Simulation summary

compound & symmetry & functional & result \\
\hline
Mn5P4 & I4/m & r²SCAN & mean Bader charge (Mn) 0.79 e; mean Bader charge (P) -0.99 e \\
CoPdPt2O6 & Cmmm & r2SCAN+U & volume 11.1 Å³ per atom \\
Tl3MnSb2Se6 & C2/m & r2SCAN+rVV10 & states at the Fermi level per eV per atom of its element (Tl 6s) 0.15; states at the Fermi level per eV per atom of its element (Tl 6p) 0.067; states at the Fermi level per eV per atom of its element (Mn 3d) 0.43; states at the Fermi level per eV per atom of its element (Sb 5s) 0.15; states at the Fermi level per eV per atom of its element (Sb 5p) 0.055; states at the Fermi level per eV per atom of its element (Se 4p) 0.47 \\
Hf4C2BiSe & P-6m2 & r²SCAN & elastic constant (C11) 248 GPa; elastic constant (C12) 113 GPa; elastic constant (C13) 92.2 GPa; elastic constant (C33) 263 GPa; elastic constant (C44) 99.2 GPa \\